## orthorhombic MgGeN2, Au at the Mg position (Au_Mg), substitution level 1/8
PBEsol+D3 results
net spin magnetization integrated over the cell: 0.998 μ_B
largest on-site spin moment: 0.333 μ_B

## wolframite-type NiMoO4 (space group P2/c), Fe at the Mo position (Fe_Mo), substitution level 1/4
r2SCAN+rVV10 results
remark: not the ground state
net spin magnetization integrated over the cell: 10 μ_B
largest on-site spin moment: 2.539 μ_B

## tetragonal PrTlMo2O8 (space group P4/nnc), W at the Mo position (W_Mo), substitution level 1/4
HSE results
net spin magnetization integrated over the cell: 4 μ_B
largest on-site spin moment: 1.891 μ_B

## trigonal BaAl2Ti2O8 (space group P-3), neutral Ti monovacancy (V_Ti), 26-atom supercell
GGA-PBEsol results
net spin magnetization integrated over the cell: 4 μ_B
largest on-site spin moment: 0.856 μ_B

## hexagonal Co2PdNi (space group P-6m2), neutral C interstitial (C_i), 36-atom supercell
SCAN+rVV10 results
remark: doubtful
net spin magnetization integrated over the cell: 42.24 μ_B

## OII-HfO2, Lu at the Hf position (Lu_Hf), substitution level 1/8
GGA-PBEsol results
remark: doubtful
net spin magnetization integrated over the cell: 0.343 μ_B
largest on-site spin moment: 0.035 μ_B

## cubic Ni2SiO4 (space group Fd-3m), Cl at the O position (Cl_O), substitution level 1/16
GGA-PBEsol results
net spin magnetization integrated over the cell: 15 μ_B
largest on-site spin moment: 1.540 μ_B

## rhombohedral BaNi2As2O8 (space group R-3), P at the As position (P_As), substitution level 1/8
r2SCAN+rVV10 results
net spin magnetization integrated over the cell: 16 μ_B
largest on-site spin moment: 1.695 μ_B

## orthorhombic K2Ag2TiSe4 (space group C222), neutral Se antisite on the Ag site (Se_Ag) (site 2 of 2), 36-atom supercell
GGA-PBEsol results
net spin magnetization integrated over the cell: 0.999 μ_B
largest on-site spin moment: 0.170 μ_B

## rhombohedral NaLi2BiBr6 (space group R3), neutral Br monovacancy (V_Br) (site 2 of 2), 40-atom supercell
LAK results
net spin magnetization integrated over the cell: 1 μ_B
largest on-site spin moment: 0.560 μ_B

## monoclinic Y2O3 (space group C2/m), Si substituting for O (site 3 of 5), 1 in 27
Hartree-Fock results
net spin magnetization integrated over the cell: 2 μ_B
largest on-site spin moment: 0.929 μ_B

## trigonal NaSrLaF6 (space group P3), neutral H interstitial (H_i), 27-atom supercell
PBEsol+D3(BJ) results
net spin magnetization integrated over the cell: 1 μ_B
largest on-site spin moment: 0.825 μ_B

## monoclinic B6P5As (space group Cm), neutral P monovacancy (V_P) (site 1 of 5), 24-atom supercell
r2SCAN+rVV10 results
net spin magnetization integrated over the cell: 1 μ_B
largest on-site spin moment: 0.334 μ_B

## H2InAsO5 (space group P-1), Cd substituting for In, 1 in 4
LDA results
net spin magnetization integrated over the cell: 1 μ_B
largest on-site spin moment: 0.478 μ_B

## cubic La2Sn2O7 (space group Fd-3m), As at the O position (As_O) (next to 4 La), substitution level 1/28
r2SCAN+D3(BJ)-ATM results
net spin magnetization integrated over the cell: 1 μ_B
largest on-site spin moment: 0.445 μ_B

## Ba2PdSe (space group R-3m), neutral Ba vacancy, 28-atom cell
r²SCAN results
remark: doubtful
net spin magnetization integrated over the cell: 2.001 μ_B